DFT results

## TiSi₂O₆ in non-crystalline form, reaction Ti-O + H2O → Ti-OH + H-O of one molecule with one Ti-O bond, at one 1.79 Å bond picked as typical, with the attacked Ti bonded to 4 O, and the leaving O to 1 Si and 1 Ti at an angle of 165° to the bond, at the transition state
r2SCAN+rVV10 results
remark: a learned potential made the glass; other bonds change too; the attacked bond doesn't fully break
imaginary-mode wavenumber with the rest of the host held rigid: 207 cm^-1
internuclear distance r between the attacked titanium and the leaving oxygen: 2.13 angstrom
Ti(attacked)–O(molecule) distance: 1.84 angstrom
r(O_mol···H_transferred): 1.78 angstrom
leaving O–transferred H separation: 1.00 angstrom

## amorphous AlN, reaction Al-N + NH3 → Al-NH2 + H-N of one molecule with one Al-N bond, at one 1.86 Å bond picked for a low transition state, with the attacked Al bonded to 4 N, and the leaving N to 4 Al at angles of 86°, 107° and 162° to the bond, at the transition state
r2SCAN+rVV10 results
remark: a learned potential made the glass; other bonds change too; the attacked bond doesn't fully break
imaginary-mode wavenumber with the rest of the host held rigid: 609 cm^-1
internuclear distance r between the attacked aluminum and the leaving nitrogen: 1.95 angstrom
Al(attacked)–N(molecule) distance: 2.50 angstrom
r(N_mol···H_transferred): 1.30 angstrom
leaving N–transferred H separation: 1.24 angstrom

## LaAlO₃ in non-crystalline form, reaction La-O + NH3 → La-NH2 + H-O of one molecule with one La-O bond, at one 2.79 Å bond picked for a low transition state, with the attacked La bonded to 6 O, and the leaving O to 4 La at angles of 87°, 127° and 130° to the bond, at the transition state
r2SCAN+rVV10 results
remark: a learned potential made the glass; other bonds change too; the attacked bond doesn't fully break
imaginary-mode wavenumber with the rest of the host held rigid: 393 cm^-1
internuclear distance r between the attacked lanthanum and the leaving oxygen: 2.92 angstrom
La(attacked)–N(molecule) distance: 2.95 angstrom
r(N_mol···H_transferred): 1.33 angstrom
leaving O–transferred H separation: 1.16 angstrom

## hydrogenated amorphous silicon carbonitride (a-SiCN:H, 39 at.% H, Si₃₆N₂₂C₂₈H₅₄ cell), reaction Si-N + H2S → Si-SH + H-N of one molecule with one Si-N bond, at one 1.75 Å bond picked as typical, with the attacked Si bonded to 1 N and 3 C, and the leaving N to 3 Si at angles of 119° and 143° to the bond, at the transition state
r2SCAN+rVV10 results
remark: the glass is a bond-switching model
imaginary-mode wavenumber with the rest of the host held rigid: 1437 cm^-1
internuclear distance r between the attacked silicon and the leaving nitrogen: 1.85 angstrom
Si(attacked)–S(molecule) distance: 2.43 angstrom
r(S_mol···H_transferred): 1.72 angstrom
leaving N–transferred H separation: 1.45 angstrom